Calculated properties

When MnFe3Se4 (P-42m, #111) is calculated with PBEsol+DMFT, the maximum PM-phase persistent d-shell moment is 1.991 μ_B, the maximum equal-time d-shell moment is 2.578 μ_B and the quasiparticle mass enhancement is 4.339.
We ran PBEsol+DMFT on NiGe3S2Te2 (R-3m, #166) and found that its maximum PM-phase persistent d-shell moment is 0.550 μ_B, its maximum equal-time d-shell moment is 1.036 μ_B and its quasiparticle mass enhancement is 1.872.
We ran PBEsol+DMFT on Mo2N (P-31m, #162) and found that its maximum PM-phase persistent d-shell moment is 0.086 μ_B, its maximum equal-time d-shell moment is 1.758 μ_B and its quasiparticle mass enhancement is 1.139.
We ran PBEsol+DMFT on Hf2Pt2Co2ZnGa (P-4m2, #115) (uniaxial [110] strain of +0.75%) and found that its maximum PM-phase persistent d-shell moment is 0.918 μ_B, its maximum equal-time d-shell moment is 1.563 μ_B and its quasiparticle mass enhancement is 2.817.
We ran PBEsol+DMFT on CaRu2S5O (Cm, #8) (uniaxial [100] strain of +2%) and found that its maximum PM-phase persistent d-shell moment is 0.201 μ_B, its maximum equal-time d-shell moment is 1.441 μ_B and its quasiparticle mass enhancement is 1.257.
We ran PBEsol+DMFT on TaMoN (P4/nmm, #129) (uniaxial [001] strain of -2%) and found that its maximum PM-phase persistent d-shell moment is 0.019 μ_B, its maximum equal-time d-shell moment is 1.707 μ_B and its quasiparticle mass enhancement is 1.050.
When NiTeBr (R3m, #160) is calculated with PBEsol+DMFT, the maximum PM-phase persistent d-shell moment is 0.208 μ_B, the maximum equal-time d-shell moment is 1.027 μ_B and the quasiparticle mass enhancement is 1.382.
We ran PBEsol+DMFT on YZr2Co3 (P4/mmm, #123) and found that its maximum PM-phase persistent d-shell moment is 0.436 μ_B, its maximum equal-time d-shell moment is 1.481 μ_B and its quasiparticle mass enhancement is 1.617.
We ran PBEsol+DMFT on ZrMn6GaPb5 (P-6m2, #187) (remark: not the ground state) and found that its maximum PM-phase persistent d-shell moment is 2.758 μ_B and its maximum equal-time d-shell moment is 3.134 μ_B.
When MnRe2O8 (P-3m1, #164) (+1.5% (0001) biaxial strain) is calculated with PBEsol+DMFT (remark: not the ground state), the maximum PM-phase persistent d-shell moment is 4.763 μ_B and the maximum equal-time d-shell moment is 4.788 μ_B.
When HfFeCd4 (F-43m, #216) is calculated with PBEsol+DMFT (remark: not the ground state), the maximum PM-phase persistent d-shell moment is 1.560 μ_B and the maximum equal-time d-shell moment is 2.292 μ_B.
We ran PBEsol+DMFT on PdCo2PtSn2 (P3m1) and found that its maximum PM-phase persistent d-shell moment is 0.934 μ_B, its maximum equal-time d-shell moment is 1.607 μ_B and its quasiparticle mass enhancement is 2.350.